Formula; Case; Method; Remark; Net spin moment of the cell [μB]; Largest spin moment on one atom [μB]
ordered InSe0.75S0.25; cadmium dopant on an indium site (site 4 of 4) in a sheet, 6.25% Cd; r2SCAN meta-GGA; -; 1; 0.139
B20 CoGe; neutral germanium-on-cobalt antisite, 32-atom cell; DFT (PBE); doubtful: the moment doesn't fit the electron count, so bands are partly filled on this k-mesh; 1.28; 0.103